Crystal  Case  Theory  Remark  Result
amorphous 2:1:2 indium-gallium-zinc oxide  O atom (of those within 4 Å) whose 1s level changes most at an O vacancy holding one H (charge -1; with two electrons trapped on metals)  HSE06 on r2SCAN geometries  such values missed their lab check; a learned potential made the glass; most sites may ionize in a larger cell; some sites aren't minima in HSE06; some sites include a lasting rearrangement of the glass; most sites are probably less stable than at charge +1  ¹⁷O NMR quadrupolar coupling magnitude abs(C_Q), averaged over 25 sites 3.65 MHz; lower end of the range of ¹⁷O C_Q magnitudes across 25 sites 1.54 MHz; 25-site maximum of the magnitude of C_Q = eQV_zz/h for O-17 6.51 MHz; ¹⁷O C_Q magnitude std. dev. (1σ, 25 sites) 1.22 MHz; ¹⁷O NMR quadrupolar coupling magnitude abs(C_Q), averaged over the 3 sites with 3 O–In and 1 O–Zn bonds each 2.18 MHz; mean ¹⁷O abs(C_Q), 3 sites bonded to 1 In, 1 Ga and 1 Zn 4.65 MHz
amorphous InGaZnO4 (cooled at 270 K/ps)  hydroxyl's O at interstitial H (charge -1; with two electrons trapped on metals)  HSE06 on r2SCAN geometries  such values missed their lab check; a learned potential made the glass; some sites may ionize in a larger cell; some sites aren't minima in HSE06; most sites include a lasting rearrangement of the glass; most sites are probably less stable than at charge +1  ¹⁷O NMR quadrupolar coupling magnitude abs(C_Q), averaged over 34 sites 5.58 MHz; lower end of the range of ¹⁷O C_Q magnitudes across 34 sites 3.51 MHz; 34-site maximum of the magnitude of C_Q = eQV_zz/h for O-17 7.36 MHz; ¹⁷O C_Q magnitude std. dev. (1σ, 34 sites) 1.12 MHz
non-crystalline In-Zn oxide of metal composition In:Zn = 1:3  O atom (of those within 4 Å) whose 1s level changes most at an O vacancy (charge 0)  LAK on r2SCAN geometries  such values missed their lab check; a learned potential made the glass; most sites may ionize in a larger cell; some sites aren't minima in HSE06; some sites include a lasting rearrangement of the glass  ¹⁷O NMR quadrupolar coupling magnitude abs(C_Q), averaged over 27 sites 2.44 MHz; lower end of the range of ¹⁷O C_Q magnitudes across 27 sites 0.77 MHz; 27-site maximum of the magnitude of C_Q = eQV_zz/h for O-17 3.91 MHz; ¹⁷O C_Q magnitude std. dev. (1σ, 27 sites) 0.71 MHz; ¹⁷O NMR quadrupolar coupling magnitude abs(C_Q), averaged over the 3 sites with 2 O–In and 2 O–Zn bonds each 3.08 MHz; ¹⁷O NMR quadrupolar coupling magnitude abs(C_Q), averaged over the 4 sites with 3 O–In and 1 O–Zn bonds each 2.60 MHz
amorphous In-Ga-Zn oxide (In:Ga:Zn = 4:2:3)  hydroxyl's O at interstitial H (charge -1; with two electrons trapped on metals)  r2SCAN  such values missed their lab check; a learned potential made the glass; most sites may ionize in a larger cell; some sites include a lasting rearrangement of the glass; most sites are probably less stable than at charge +1  ¹⁷O NMR quadrupolar coupling magnitude abs(C_Q), averaged over 24 sites 5.34 MHz; lower end of the range of ¹⁷O C_Q magnitudes across 24 sites 2.46 MHz; 24-site maximum of the magnitude of C_Q = eQV_zz/h for O-17 7.10 MHz; ¹⁷O C_Q magnitude std. dev. (1σ, 24 sites) 1.03 MHz
amorphous Ga-Zn oxide (Ga:Zn = 5:1)  O atom (of those within 4 Å) whose 1s level changes most at interstitial H (charge -1)  HSE06 on r2SCAN geometries  such values missed their lab check; a learned potential made the glass; some sites include a lasting rearrangement of the glass; most sites probably have a lower form  ¹⁷O NMR quadrupolar coupling magnitude abs(C_Q), averaged over 32 sites 5.02 MHz; lower end of the range of ¹⁷O C_Q magnitudes across 32 sites 2.62 MHz; 32-site maximum of the magnitude of C_Q = eQV_zz/h for O-17 6.53 MHz; ¹⁷O C_Q magnitude std. dev. (1σ, 32 sites) 1.13 MHz; ¹⁷O NMR quadrupolar coupling magnitude abs(C_Q), averaged over the 8 sites with 2 O–Ga and 1 O–Zn bonds each 5.37 MHz; average absolute quadrupolar coupling constant C_Q of O-17, 18 sites bonded to 3 Ga 5.32 MHz
amorphous In-Ga-Zn oxide (In:Ga:Zn = 5:1:6)  hydroxyl's O at interstitial H (charge +1)  r2SCAN  such values missed their lab check; a learned potential made the glass; some sites aren't minima in HSE06; some sites include a lasting rearrangement of the glass  ¹⁷O NMR quadrupolar coupling magnitude abs(C_Q), averaged over 30 sites 5.32 MHz; lower end of the range of ¹⁷O C_Q magnitudes across 30 sites 3.24 MHz; 30-site maximum of the magnitude of C_Q = eQV_zz/h for O-17 7.04 MHz; ¹⁷O C_Q magnitude std. dev. (1σ, 30 sites) 1.14 MHz; ¹⁷O NMR quadrupolar coupling magnitude abs(C_Q), averaged over the 11 sites with 2 O–In and 1 O–Zn bonds each 5.26 MHz; average absolute quadrupolar coupling constant C_Q of O-17, 7 sites bonded to 3 In 5.58 MHz